Computed values

* AlBN2, thin film exposing the (010) face, ≈10-Å-thick layer with the outermost Al substituted by In, indices in the ordered crystal's lattice basis: DFT-HSE06 (remark: doubtful: this k-mesh is coarse for a metal) work function 4.1 eV
* SnSiGe2 (I-42d), (110) surface, 6.2 Å film, hydrogen-capped: DFT-PBEsol electron affinity 3.4 eV
* Cd3HgCl5Br3 (Cm), 2D sheet, 1 ML: PBE+D3(BJ) formation energy -1.0 eV/atom
* spinel MgRh2O4 (Fd-3m): optB88-vdW (remark: doubtful: it includes the strain energy of another functional's geometry) formation energy -1.6 eV/atom
* TiNbO4 (P-421m): DFT-PBE bulk modulus 207 GPa
* ZrTiN2I2 (Pmm2), Se_{I} defect (3-fold site), 1 in every 8 substituted: PBE+D3(BJ) (remark: doubtful) net spin moment of the cell 0.108 μB, largest spin moment on one atom 0.030 μB
* ZnCd2Se2Te (P3m1), neutral V_{Se} defect (next to 3 Cd and 1 Zn), vs. pure elements, 24 atoms/cell: PET-MAD-S 1.6 (machine-learned potential) formation energy 3.3 eV
* HfGeO4 (Cmmm): DFT-r2SCAN formation energy -2.7 eV/atom
* vacancy-ordered double perovskite Cs2SnCl6, (111) face, 12.4 Å thick film: DFT (LDA) ionization energy 6.9 eV
* Al8P6SbAs (R3m): PET-OMAD-S (machine-learned potential) formation energy -0.5 eV/atom
* K4CdAsP (R3m): DFT-PBEsol hole mass (harmonic mean over directions) 2.015 m_e, shear modulus (Hill average) 8.23 GPa, Young's modulus (Hill average) 21.19 GPa, highest zone-centre vibration of the computed cell 334.0 cm⁻¹, energy of mixing from K4CdP2 and K4CdAs2 in the R-3m structure 0.934 meV/atom, Poisson's ratio (Hill average) 0.288
* BeCdSeTe (P3m1), Sb_{Se} defect, 11.1% Sb doping: DFT-HSE06 (remark: doubtful: the k-mesh, or the interpolation on it, may be too coarse) calculated widest gap near the Fermi level 1.264 eV